Simulation summary

Within DD-RSH-CAM with spin-orbit coupling, AlGaGe2Te2 (P-3m1, #164) is found to have a calculated band gap of 1.27 eV.
Li8Bi2PdO10 (C2/m) was studied in G0W0 with spin-orbit coupling, where its calculated band gap equals 2.74 eV.
CuSiAsSe (Pmn21) was studied in HSE06, where its calculated band gap equals 0.89 eV.
Within HSE06, TaNaS3 (Cmcm, #63) is found to have a calculated band gap of 0.53 eV.
CaSiN2 (I-42d) was studied in an optimally tuned hybrid, where its calculated band gap equals 5.97 eV. Experimentally, CaSiN2 (orthorhombic, Pbca) has an optical gap of 4.16 eV (approximate value, diffuse reflection spectrum).
Within r2SCAN, Tm3Ir (Pnma) (remark: 4f levels left out) is found to have a calculated band gap of 0.00 eV.
Within HSE06, RhPt2RbS6 (P-31m, #162) is found to have a calculated band gap of 2.49 eV.
CoTa2C2 (Immm, #71) was studied in r2SCAN, where its calculated band gap equals 0.00 eV.